Computed values

## glassy Te50Ge29Sn12Si9
r2SCAN with HSE06's shift results
remark: a learned potential made the glass; this method failed a lab check: Tauc gap, between like materials
theoretical Tauc gap: 0.392 eV